{"formula": "monolayer PbSnSSe in the SnS structure (Sn, S above, Pb, Se below)", "case": "relaxed from a polar start", "xc": "LDA", "remark": "not checked against measurements", "lattice constant along the armchair axis [Å]": 4.258, "lattice constant along the zigzag axis [Å]": 4.140, "thickness between its outer atomic planes [Å]": 2.81, "polar displacement of the metals along the armchair axis [Å]": 0.210, "in-plane 2D polarization [pC/m]": 179, "electrostatic potential step (vacuum above minus below) [V]": -0.520}